We ran DFT (r2SCAN) on Sc2NiRu5B2 in P4/mbm, no. 127 and found that its n(Sc 3d) per atom summed over filled states is 1.8, its occupied Sc 3d band center relative to the Fermi level is -2.35 eV, its n(Ni 3d) per atom summed over filled states is 8.7, its occupied Ni 3d band center relative to the Fermi level is -2.06 eV, its n(Ru 4d) per atom summed over filled states is 7.3 and its occupied Ru 4d band center relative to the Fermi level is -2.57 eV.
When SrRhPtAl5 in Imm2, no. 44 is calculated with DFT (r2SCAN), the n(Rh 4d) per atom summed over filled states is 8.6, the occupied Rh 4d band center relative to the Fermi level is -3.02 eV, the n(Pt 5d) per atom summed over filled states is 9.1, the occupied Pt 5d band center relative to the Fermi level is -4.38 eV, the n(Al 3p) per atom summed over filled states is 2.2 and the occupied Al 3p band center relative to the Fermi level is -3.31 eV.
When Y4NBr3Cl2 in C2/m, no. 12 is calculated with r2SCAN+rVV10, the n(Cl 3p) per atom summed over filled states is 5.4 and the occupied Cl 3p band center relative to the Fermi level is -6.13 eV.
When Mg2Ni12P7 in P-6, no. 174 is calculated with DFT (r2SCAN), the n(Ni 3d) per atom summed over filled states is 8.9, the occupied Ni 3d band center relative to the Fermi level is -2.67 eV, the n(P 3p) per atom summed over filled states is 4.0 and the occupied P 3p band center relative to the Fermi level is -5.59 eV.
We ran r2SCAN+U on CoFeCrO4 in P4122 and found that its n(O 2p) per atom summed over filled states is 5.2 and its barycentre of the filled part of the O 2p band referenced to the valence band edge E_v is -3.81 eV.
We ran r2SCAN+rVV10 on C4H6O2N2 in Pc, no. 7 and found that its n(N 2p) per atom summed over filled states is 3.7 and its barycentre of the filled part of the N 2p band referenced to the valence band edge E_v is -3.73 eV.
When RbEuBr3 in I4/mcm is calculated with r2SCAN+rVV10, the n(Rb 4p) per atom summed over filled states is 6.0, the barycentre of the filled part of the Rb 4p band referenced to the valence band edge E_v is -13.00 eV, the n(Eu 5d) per atom summed over filled states is 1.3, the n(Eu 4f) per atom summed over filled states is 7.0, the barycentre of the filled part of the Eu 4f band referenced to the valence band edge E_v is -0.11 eV and the n(Br 4p) per atom summed over filled states is 5.5.
When Nb6IrSn in Pm-3, no. 200 is calculated with DFT (r2SCAN), the n(Nb 4d) per atom summed over filled states is 4.3, the occupied Nb 4d band center relative to the Fermi level is -2.28 eV, the n(Ir 5d) per atom summed over filled states is 7.7, the occupied Ir 5d band center relative to the Fermi level is -3.51 eV, the n(Sn 5s) per atom summed over filled states is 1.2 and the occupied Sn 5s band center relative to the Fermi level is -8.84 eV.
We ran r2SCAN+rVV10 on C18H10Cl8CuF4N2S2 in P-1, no. 2 and found that its n(C 2p) per atom summed over filled states is 2.6, its barycentre of the filled part of the C 2p band referenced to the valence band edge E_v is -5.89 eV, its n(S 3p) per atom summed over filled states is 3.9, its barycentre of the filled part of the S 3p band referenced to the valence band edge E_v is -3.31 eV, its n(Cl 3p) per atom summed over filled states is 5.2 and its barycentre of the filled part of the Cl 3p band referenced to the valence band edge E_v is -2.97 eV.
We ran DFT (r2SCAN) on BaAl2Si2 in Cmcm, no. 63 and found that its n(Ba 5p) per atom summed over filled states is 5.9, its occupied Ba 5p band center relative to the Fermi level is -14.22 eV, its n(Al 3p) per atom summed over filled states is 2.2, its occupied Al 3p band center relative to the Fermi level is -3.56 eV, its n(Si 3p) per atom summed over filled states is 3.2 and its occupied Si 3p band center relative to the Fermi level is -3.29 eV.
When Rb2HfBr4F2 in C2/m, no. 12 is calculated with r2SCAN+rVV10, the n(F 2p) per atom summed over filled states is 5.6 and the barycentre of the filled part of the F 2p band referenced to the valence band edge E_v is -3.73 eV.
When TaW2Mo8 in C2/m, no. 12 is calculated with DFT (r2SCAN), the n(Ta 5d) per atom summed over filled states is 3.9, the occupied Ta 5d band center relative to the Fermi level is -2.70 eV, the n(W 5d) per atom summed over filled states is 4.8, the occupied W 5d band center relative to the Fermi level is -3.01 eV, the n(Mo 4d) per atom summed over filled states is 5.2 and the occupied Mo 4d band center relative to the Fermi level is -2.88 eV.
We ran DFT (r2SCAN) on NaTlGeF6 in P312, no. 149 and found that its n(Ge 4p) per atom summed over filled states is 0.7, its barycentre of the filled part of the Ge 4p band referenced to the valence band edge E_v is -4.81 eV, its n(F 2p) per atom summed over filled states is 5.6 and its barycentre of the filled part of the F 2p band referenced to the valence band edge E_v is -2.79 eV.
We ran DFT (r2SCAN) on Mg3Sn5 in P4/mmm, no. 123 and found that its n(Sn 5s) per atom summed over filled states is 1.8, its occupied Sn 5s band center relative to the Fermi level is -6.82 eV, its n(Sn 5p) per atom summed over filled states is 2.9 and its occupied Sn 5p band center relative to the Fermi level is -3.03 eV.
When KRhZnH6 in P312, no. 149 is calculated with DFT (r2SCAN), the n(K 3p) per atom summed over filled states is 6.0, the barycentre of the filled part of the K 3p band referenced to the valence band edge E_v is -13.25 eV, the n(Rh 4d) per atom summed over filled states is 8.3, the barycentre of the filled part of the Rh 4d band referenced to the valence band edge E_v is -1.95 eV, the n(Zn 3d) per atom summed over filled states is 10 and the barycentre of the filled part of the Zn 3d band referenced to the valence band edge E_v is -5.94 eV.
When Ni2Se2BrCl in Pmm2, no. 25 is calculated with r2SCAN+rVV10, the n(Cl 3p) per atom summed over filled states is 5.4 and the occupied Cl 3p band center relative to the Fermi level is -3.94 eV.